Simulation summary

According to DFT (PBEsol), Mg2ZnO3 (space group Ama2) has a volume of 15 Å³ per atom.

According to DFT (r2SCAN), Ga13CN (space group R3m) has a volume of 19 Å³ per atom.